Calculated properties

Sn4Si5Ge in Imm2 by SevenNet-l3i5 (machine-learned potential) -> bulk modulus 59 GPa
orthorhombic LaScNi2Al4 in Amm2, no. 38 by MACE-MPA-0 (machine-learned potential) -> bulk modulus 76 GPa
monoclinic AgIn2Ga3S4Se4 in P2, no. 3 by PET-OMat-S (machine-learned potential) -> bulk modulus 32 GPa
monoclinic CsSrSb2As2 in Pm, no. 6 by MACE-MPA-0 (machine-learned potential) -> bulk modulus 26 GPa
monoclinic Ta2Nb2Pt in Cm, no. 8 by PET-OMat-S (machine-learned potential) -> bulk modulus 197 GPa
Ta3NbAl4 in Pm by GGA-PBEsol -> bulk modulus 160 GPa
Cs2CdO2 in I4/mmm by MACE-MPA-0 (machine-learned potential) -> bulk modulus 17 GPa
cubic Ta3Pd in Pm-3n, no. 223 by LDA -> bulk modulus 235 GPa
cubic Rh2CuGe in Fm-3m, no. 225 by r²SCAN -> bulk modulus 227 GPa
trigonal LiBiCl6 in P312, no. 149 by PET-MAD-S 1.6 (machine-learned potential) -> bulk modulus 16 GPa
cubic BaSrAuP in F-43m, no. 216 by GGA-PBEsol -> bulk modulus 47 GPa
orthorhombic Ba6Sr2CaZn3 in Cmm2, no. 35 by GGA-PBEsol (remark: doubtful: it relaxed to a cell whose proportions differ from the given one's by over 8%) -> bulk modulus 14 GPa
tetragonal CuRh3 in P4/mmm, no. 123 by PET-OMat-S (machine-learned potential) -> bulk modulus 211 GPa
rhombohedral ordered In0.8Al0.2P0.4Sb0.6 in R3m, no. 160 by GGA-PBEsol -> bulk modulus 52 GPa
monoclinic ordered In0.75Ga0.25P0.5Sb0.5 in C2/m, no. 12 by PET-OMat-S (machine-learned potential) -> bulk modulus 53 GPa
tetragonal ordered In0.5Ga0.5BN2 in I-42m, no. 121 by GGA-PBEsol -> bulk modulus 239 GPa
hexagonal HfZr2MoN4 in P-6m2, no. 187 by PET-MAD-S 1.6 (machine-learned potential) -> bulk modulus 234 GPa
cubic ordered Cs0.5K0.5Br in Fm-3m, no. 225 by GGA-PBEsol -> bulk modulus 17 GPa
Al4SeS3 in Cm by HSE06+D3(BJ) -> bulk modulus 39 GPa
trigonal HfV3S3Se5 in P3m1, no. 156 by rVV10 -> bulk modulus 38 GPa
tetragonal Nb2Zn in I4/mcm, no. 140 by GGA-PBEsol -> bulk modulus 176 GPa
monoclinic Mg2Ge2PBiAs2 in C2, no. 5 by MACE-MPA-0+D3(BJ) (machine-learned potential) -> bulk modulus 54 GPa
MgScMoO4 in Imma by SevenNet-0 (machine-learned potential) (remark: doubtful: it relaxed to a cell whose proportions differ from the given one's by over 8%) -> bulk modulus 124 GPa
tetragonal WCuAl2 in P4/mmm, no. 123 by PET-OMAD-S (machine-learned potential) -> bulk modulus 157 GPa